Calculated properties

rev-vdW-DF2 run on In₂SSe (GaSe structure) bilayer, AbbA CbbC, layers ordered S-In-In-Se then Se-In-In-S going up, site letters run upward through the stack, cations lowercase and anions uppercase (remark: not checked against measurements; sensitive to the choice of valence shells) finished: ΔE relative to AbbA BaaB stacking = -3.87 meV per unit cell, vertical separation between the closest atomic planes of neighboring layers = 3.008 Å
LDA run on bilayer of GaSe-type Ga2SSe (Se-Ga-Ga-S from the bottom) on GaSe-type Ga2SSe (S-Ga-Ga-Se from the bottom) in AbbA AccA stacking, site letters run upward through the stack, cations lowercase and anions uppercase (remark: not checked against measurements) finished: ΔE relative to AbbA BaaB stacking = 52.68 meV per unit cell, vertical separation between the closest atomic planes of neighboring layers = 3.815 Å